First-principles data

C4H6Mn2O6 (P21/c) by r2SCAN+U+rVV10 => hole eff. mass (b direction) 3.2 mₑ, hole mass parallel to the c-axis 12 mₑ, effective mass of holes normal to the (100) plane 43 mₑ
orthorhombic LaBSe3 (Pna21, no. 33) by r2SCAN => hole eff. mass (b direction) 1.1 mₑ, hole mass parallel to the c-axis 1.5 mₑ, hole effective mass along a 2.7 mₑ
triclinic YSc3(BO3)4 (P-1, no. 2) by r2SCAN => hole effective mass at 11° from [011] 2.5 mₑ, effective mass of holes at 11° to the bc-plane normal 2.6 mₑ, hole effective mass at 11° from [01−1] 4.2 mₑ
orthorhombic K2MgBeAs2 (Ibam, no. 72) by r2SCAN => hole mass parallel to the c-axis 0.44 mₑ, hole effective mass along a 0.52 mₑ, hole eff. mass (b direction) 19 mₑ
RbLiOsCl6 (P312) by r2SCAN+rVV10 => effective mass of holes in the a–b plane 8.3 mₑ, hole mass parallel to the c-axis 5.1 mₑ
Cs3Bi2Cl9 (P-3m1) by r2SCAN+rVV10 => effective mass of holes in the a–b plane 2.9 mₑ, hole mass parallel to the c-axis 0.66 mₑ
rhombohedral Rb4Ce3S8 (R-3m, no. 166) by r2SCAN+rVV10 => effective mass of holes in the a–b plane 1.6 mₑ, hole mass parallel to the c-axis 7.9 mₑ
monoclinic K2Y2NpO6 (C2/m, no. 12) by r2SCAN => hole eff. mass (b direction) 12 mₑ, hole band mass in a direction inclined at 2° to [100] 32 mₑ
monoclinic C10H12N2O2 (P21, no. 4) by r2SCAN+rVV10 => hole band mass in a direction inclined at 20° to [100] 2.6 mₑ, hole eff. mass (b direction) 3.7 mₑ, hole effective mass at 14° from [101] 3.9 mₑ
monoclinic K2AuAt (P21/m, no. 11) by r2SCAN+rVV10 => effective mass of holes at 15° to the bc-plane normal 1.0 mₑ, mh* (15° from c) 2.1 mₑ, hole eff. mass (b direction) 2.7 mₑ
monoclinic C7H5FO3 (P21/c, no. 14) by r2SCAN+rVV10 => effective mass of holes at 4° to the bc-plane normal 3.6 mₑ, hole eff. mass (b direction) 12 mₑ, mh* (4° from c) 38 mₑ
rhombohedral LiBi2PdO6 (R3, no. 146) by r2SCAN => effective mass of holes in the a–b plane 7.4 mₑ, hole mass parallel to the c-axis 17 mₑ
CsNdNb2O7 (P4/mmm) by r2SCAN => effective mass of holes in the a–b plane 1.8 mₑ
trigonal YBiWO6 (P-31c, no. 163) by r2SCAN => effective mass of holes in the a–b plane 0.53 mₑ, hole mass parallel to the c-axis 0.68 mₑ
triclinic C16H14S2 (P-1, no. 2) by r2SCAN+rVV10 => hole band mass in a direction inclined at 5° to [100] 1.9 mₑ, hole effective mass at 18° from [011] 10 mₑ, hole mass 21° off the (010) normal 20 mₑ
trigonal NaPdInF6 (P-31c, no. 163) by r2SCAN => effective mass of holes in the a–b plane 34 mₑ
monoclinic Cs3TcN3 (C2/m, no. 12) by r2SCAN+rVV10 => hole effective mass at 4° from [101] 0.83 mₑ, hole eff. mass (b direction) 3.4 mₑ, hole effective mass at 4° from [10−1] 4.4 mₑ
orthorhombic Rb2PtPo2 (Immm, no. 71) by r2SCAN+rVV10 => hole eff. mass (b direction) 0.42 mₑ, hole effective mass along a 1.0 mₑ, hole mass parallel to the c-axis 15 mₑ
rhombohedral Li2TlScCl6 (R-3, no. 148) by r2SCAN+rVV10 => effective mass of holes in the a–b plane 2.6 mₑ, hole mass parallel to the c-axis 0.74 mₑ
orthorhombic Li5AlS4 (Pmmn, no. 59) by r2SCAN => hole effective mass along a 0.65 mₑ, hole mass parallel to the c-axis 3.0 mₑ, hole eff. mass (b direction) 7.7 mₑ
trigonal NaMo(SO4)2 (P-3, no. 147) by r2SCAN+U => effective mass of holes in the a–b plane 23 mₑ
Tl3Ni2F7 (Cmmm) by r2SCAN+U+rVV10 => hole effective mass along a 0.72 mₑ, hole mass parallel to the c-axis 0.80 mₑ, hole eff. mass (b direction) 44 mₑ
orthorhombic RbZn2AsH2 (Cmcm, no. 63) by r2SCAN => hole effective mass along a 0.51 mₑ, hole mass parallel to the c-axis 1.6 mₑ, hole eff. mass (b direction) 6.1 mₑ
monoclinic TlZnInCl4 (P21/m, no. 11) by r2SCAN+rVV10 => hole eff. mass (b direction) 1.1 mₑ, mh* (7° from c) 1.3 mₑ, effective mass of holes at 7° to the bc-plane normal 6.1 mₑ